First-principles data

Compound & Case & Theory & Remark & Result \\
\hline
Al(C2H5)2Cl* → Al(C2H5)2* + Cl* on θ-CuAl2(101) (Al/Cu-terminated) & - & harmonic transition-state theory on rev-vdW-DF2 & this method missed its lab check on barriers & decadic logarithm of the forward rate coefficient in s⁻¹ at 200 °C 11.3; decadic logarithm of the forward rate coefficient in s⁻¹ at 300 °C 11.5; decadic logarithm of the forward rate coefficient in s⁻¹ at 400 °C 11.7; common logarithm of the rate constant of the back reaction in s⁻¹ per site, at 300 °C and unit coverages 12.4; log₁₀ of the surface reaction probability per collision from the gas phase at 300 °C 0.0 \\
the reaction N(CH3)2* → CH3NCH2* + H* on Al-terminated Ni2Al3(10-11) & - & harmonic transition-state theory on RPBE//rev-vdW-DF2 & the barrier may be too low, as DFT didn't follow the whole path & decadic logarithm of the forward rate coefficient in s⁻¹ at 200 °C 3.1; decadic logarithm of the forward rate coefficient in s⁻¹ at 300 °C 4.9; decadic logarithm of the forward rate coefficient in s⁻¹ at 400 °C 6.2; common logarithm of the rate constant of the back reaction in s⁻¹ per site, at 300 °C and unit coverages 2.9 \\
decomposition of CH2CCH* into CHCCH* and H* over the Mo/Si-terminated (110) facet of MoSi2 in its tetragonal phase & - & harmonic transition-state theory on r2SCAN+rVV10//rev-vdW-DF2 & the same calculation in rev-vdW-DF2 missed its lab check on barriers & decadic logarithm of the forward rate coefficient in s⁻¹ at 200 °C 4.8; decadic logarithm of the forward rate coefficient in s⁻¹ at 300 °C 6.2; decadic logarithm of the forward rate coefficient in s⁻¹ at 400 °C 7.2; common logarithm of the rate constant of the back reaction in s⁻¹ per site, at 300 °C and unit coverages 7.6 \\
reaction Rh(cod)(Cp)* → Rh(cod)* + (Cp)* on Rh(100) & cod: 1,5-cyclooctadiene & harmonic transition-state theory on rev-vdW-DF2 & this method missed its lab check on barriers; the path may rise further; only an estimate, as no saddle converged & decadic logarithm of the forward rate coefficient in s⁻¹ at 200 °C 5.1; decadic logarithm of the forward rate coefficient in s⁻¹ at 300 °C 6.3; decadic logarithm of the forward rate coefficient in s⁻¹ at 400 °C 7.1; common logarithm of the rate constant of the back reaction in s⁻¹ per site, at 300 °C and unit coverages -16.0; log₁₀ of the surface reaction probability per collision from the gas phase at 300 °C 0.0 \\